## Ra2AmF8 (C2/m)
r2SCAN shifted to the HSE06 gap results
refractive index n along [010] at λ = 589 nm: 1.61
index of refraction at 589 nm for light polarized 3° from the c-axis: 1.64
principal refractive index at 589 nm (axis close to the bc-plane normal): 1.65